Calculated properties

r2SCAN predicts that Cu2O5Se (No. 70) has a density of 4.95 g/cc, an energy above the convex hull of competing phases of 74 meV per atom and a cohesive energy of 3.70 eV/atom.